Computed values

According to RPBE, the (100) surface of TiIrO4 (Cmmm, no. 65) (9.6 Å slab) has a work function of 5.68 eV.
At the DFT-PBEsol level, the (111) surface of L12 Fe3Ga (6.2 Å slab) shows a work function of 4.97 eV.
According to DFT-PBEsol, the (010) surface of HfWO4 (Pmmm, no. 47) (17.1 Å slab) has a work function of 3.35 eV.
According to DFT-PBE, the (100) surface of TiPtSi2 (Pmn21, no. 31) (7.1 Å slab) has a work function of 4.20 eV.
According to DFT-PBEsol, the (001) surface of NbPSe (Immm, no. 71) (6.2 Å slab) has a work function of 4.93 eV.
At the DFT-PBE level, the (100) surface of MgFeF4 (Cmmm, no. 65) (10.0 Å slab) shows a work function of 5.43 eV.
At the optB88-vdW level, the (10-10) surface of δ′-niobium nitride (P63/mmc, no. 194) (7.7 Å slab) shows a work function of 3.75 eV. In the lab, NbN (phase not stated) shows a work function of 3.92 eV.
At the DFT-PBEsol level, the (110) surface of Ta2V (I4/mmm, no. 139) (11.2 Å slab) shows a work function of 4.80 eV.
According to DFT-PBE, the (0001) surface of hcp nickel (P63/mmc, no. 194) (8.2 Å slab) has a work function of 5.10 eV. In the lab, Ni (phase not stated) shows a work function of 5.22 eV (one particular crystal face).
According to RPBE, a (001)-oriented film of Co (cobalt) (≈9 Å thick, Co → Ru substitution at the outermost Co sites) has a work function of 4.91 eV.
At the DFT-PBE level, the (100) surface of PtNiGeSi (Pmn21, no. 31) (5.3 Å slab) shows a work function of 4.64 eV.
At the WC level, a (0001)-oriented film of Cu3Sn (film thickness ~8 Å) shows a work function of 4.54 eV.